DFT results

formula & case & theory & remark & harmonic normal-mode frequency [cm-1] \\
\hline
(101) surface of α-cristobalite SiO2 with 4.9 Q³ silanols/nm² & band of the Si-O stretch of O bonded to Hf and Si (mixed with the Hf-O stretch of O bonded to Hf and Si; one mode per cell) at the reacting site after the step O-HfCl3* + tBuOH → O-HfCl2(OtBu)* + HCl (earlier: HfCl4 binds at O-H and loses Cl as HCl), 1.6 nm² supercell & rev-vdW-DF2 & such values missed their lab check in r2SCAN+rVV10; the product may have lower forms & 1007 \\